{"formula": "CaMg4Ag2", "sg": "Cmmm", "xc": "DFT-r2SCAN", "density of states at the Fermi level [per eV per atom]": 0.44}
{"formula": "Ti-Rh-Ir compound TiRhIr4", "sg": "No. 65", "xc": "DFT-r2SCAN", "density of states at the Fermi level [per eV per atom]": 0.87}
{"formula": "CaZnSb2 (calcium zinc antimonide)", "sg": "No. 139", "xc": "r2SCAN+rVV10", "density of states at the Fermi level [per eV per atom]": 0.13}
{"formula": "Hf-Ni-Cu compound Hf2Ni2Cu", "sg": "No. 127", "xc": "DFT-r2SCAN", "density of states at the Fermi level [per eV per atom]": 0.63}
{"formula": "Sc-Ir-Au compound Sc4IrAu3", "sg": "No. 123", "xc": "DFT-r2SCAN", "density of states at the Fermi level [per eV per atom]": 0.64}
{"formula": "CaCo4P2 (calcium cobalt phosphide)", "sg": "No. 136", "xc": "DFT-r2SCAN", "density of states at the Fermi level [per eV per atom]": 0.73}
{"formula": "SrCu3P2 (strontium copper phosphide)", "sg": "No. 12", "xc": "DFT-r2SCAN", "density of states at the Fermi level [per eV per atom]": 0.20}
{"formula": "Ta2SeS3", "sg": "P-6m2", "xc": "r2SCAN+rVV10", "density of states at the Fermi level [per eV per atom]": 0.47}
{"formula": "Ba2Au4Ga3Bi", "sg": "P-4m2", "xc": "DFT-r2SCAN", "density of states at the Fermi level [per eV per atom]": 0.52}
{"formula": "Ti-Ta-Mo compound TiTa5Mo6", "sg": "No. 71", "xc": "DFT-r2SCAN", "density of states at the Fermi level [per eV per atom]": 0.88}
{"formula": "Y-Ni-Sn compound Y12Ni5Sn", "sg": "No. 71", "xc": "DFT-r2SCAN", "density of states at the Fermi level [per eV per atom]": 0.89}
{"formula": "Rb4NpSe5", "sg": "I4", "xc": "r2SCAN+rVV10", "density of states at the Fermi level [per eV per atom]": 0.56}
{"formula": "YCuZn2", "sg": "Cmcm", "xc": "DFT-r2SCAN", "density of states at the Fermi level [per eV per atom]": 0.48}
{"formula": "ThTiPt4Al2", "sg": "R-3m", "xc": "DFT-r2SCAN", "density of states at the Fermi level [per eV per atom]": 0.34}
{"formula": "Ni3SnSb5 (nickel tin antimonide)", "sg": "No. 10", "xc": "DFT-r2SCAN", "density of states at the Fermi level [per eV per atom]": 0.36}
{"formula": "Ca2NiRhGa", "sg": "Imm2", "xc": "DFT-r2SCAN", "density of states at the Fermi level [per eV per atom]": 0.50}
{"formula": "TiFeGe2 (titanium iron germanide)", "sg": "No. 55", "xc": "DFT-r2SCAN", "density of states at the Fermi level [per eV per atom]": 0.50}
{"formula": "Ta5CuS (tantalum copper sulfide)", "sg": "No. 216", "xc": "DFT-r2SCAN", "density of states at the Fermi level [per eV per atom]": 0.37}
{"formula": "La6Rh2N (lanthanum rhodium nitride)", "sg": "No. 14", "xc": "DFT-r2SCAN", "density of states at the Fermi level [per eV per atom]": 0.88}
{"formula": "IrB3", "sg": "P63/mmc", "xc": "DFT-r2SCAN", "density of states at the Fermi level [per eV per atom]": 0.41}
{"formula": "VCrCoSi (vanadium chromium cobalt silicide)", "sg": "No. 216", "xc": "DFT-r2SCAN", "density of states at the Fermi level [per eV per atom]": 0.026}
{"formula": "Sc-Mo-Rh compound Sc2MoRh9", "sg": "No. 123", "xc": "DFT-r2SCAN", "density of states at the Fermi level [per eV per atom]": 0.89}
{"formula": "PdGeSb", "sg": "No. 14", "xc": "DFT-r2SCAN", "density of states at the Fermi level [per eV per atom]": 0.12}
{"formula": "La-Au-Ga compound La5AuGa2", "sg": "No. 140", "xc": "DFT-r2SCAN", "density of states at the Fermi level [per eV per atom]": 0.92}
{"formula": "Nb2VSb", "sg": "Ama2", "xc": "DFT-r2SCAN", "density of states at the Fermi level [per eV per atom]": 0.39}
{"formula": "Pd8GaSb2 (palladium gallium antimonide)", "sg": "No. 71", "xc": "DFT-r2SCAN", "density of states at the Fermi level [per eV per atom]": 0.31}
{"formula": "Y-Ru-Rh compound Y6Ru5Rh", "sg": "No. 71", "xc": "DFT-r2SCAN", "density of states at the Fermi level [per eV per atom]": 0.52}
{"formula": "Y-Ni-Zn compound Y2Ni5Zn5", "sg": "No. 47", "xc": "DFT-r2SCAN", "density of states at the Fermi level [per eV per atom]": 0.54}
{"formula": "Sr-Mg-Al compound SrMgAl2", "sg": "No. 63", "xc": "DFT-r2SCAN", "density of states at the Fermi level [per eV per atom]": 0.39}
{"formula": "Ir-Pt compound IrPt5", "sg": "No. 12", "xc": "DFT-r2SCAN", "density of states at the Fermi level [per eV per atom]": 1.53}
{"formula": "Ag-Sn-Bi compound AgSn2Bi", "sg": "No. 123", "xc": "r2SCAN+rVV10", "density of states at the Fermi level [per eV per atom]": 0.53}
{"formula": "Co-Ni-In compound Co4NiIn5", "sg": "No. 123", "xc": "DFT-r2SCAN", "density of states at the Fermi level [per eV per atom]": 0.50}